DFT results

r2SCAN+rVV10 gives the VN/Zn<sub>0.67</sub>Mg<sub>0.33</sub>O/VN stack in short circuit ((0001)-oriented wurtzite film, N-terminated (111) electrodes) (8 cation planes thick, ordered alloy with zigzag chains of the rarer cation, rock-salt VN strained to fit the film, abrupt single-domain model, at the interface that the polarization points away from) (remark: not checked against measurements; an electrode reconstructed) an areal density of Mg(film)–V(electrode) contacts of 3.7 per nm², a shortest contact distance between film Mg and electrode V atoms of 3.22 Å and a mean contact distance between the film's magnesium and the electrode's vanadium atoms of 3.22 Å.